First-principles data

Y2O3 [#11] by DFT (r2SCAN) -> density of states effective mass for electrons 1.5 mₑ, effective DOS Nc (T = 300 K) 4.5e+19 cm^-3, spacing of the two lowest CBs 0.10 eV, effective mass of a hole (m*h) 4.9 mₑ, hole density-of-states effective mass 3.8 mₑ, Nv at 300 K 1.9e+20 cm^-3
CsLiPu2Se4 [Cmcm] by r²SCAN+rVV10 -> density of states effective mass for electrons 10 mₑ, effective DOS Nc (T = 300 K) 8.2e+20 cm^-3, E(next same-spin CB) − E(lowest CB) 0.00 eV, effective mass of a hole (m*h) 5.4 mₑ, hole density-of-states effective mass 4.3 mₑ, Nv at 300 K 2.2e+20 cm^-3
hexagonal BaBr2 by r²SCAN+rVV10 -> density of states effective mass for electrons 0.57 mₑ, effective DOS Nc (T = 300 K) 1.1e+19 cm^-3, spacing of the two lowest CBs 0.91 eV, effective mass of a hole (m*h) 2.2 mₑ, hole density-of-states effective mass 9.2 mₑ, Nv at 300 K 7e+20 cm^-3
CaAlNbO5 [C2/c] by DFT (r2SCAN) -> density of states effective mass for electrons 2.0 mₑ, effective DOS Nc (T = 300 K) 7.3e+19 cm^-3, spacing of the two lowest CBs 0.03 eV, effective mass of a hole (m*h) 3.2 mₑ, hole density-of-states effective mass 5.2 mₑ, Nv at 300 K 3e+20 cm^-3